First-principles data

InGaZnO$_{4}$ (P2/m), In self-interstitial (In$_{i}$), Ga and Zn ordered in rows, charge +3, on the In site with 6 O at 2.17 to 2.23 Å, atom: O with 2 Ga at 1.90 to 1.91 Å, 1 In at 2.05 Å and 1 Zn at 2.45 Å, 2.0 Å from the defect; r²SCAN ΔSCF (remark: such values missed their lab check); O 1s core-level shift relative to the same site in the perfect crystal: 1.11 eV; O 1s XPS chemical shift vs. the mean of all oxygen sites in the defect-free crystal: 1.37 eV; initial-state contribution to the O 1s core-level shift relative to the same site in the perfect crystal: 1.13 eV; final-state contribution to the O 1s core-level shift relative to the same site in the perfect crystal: -0.02 eV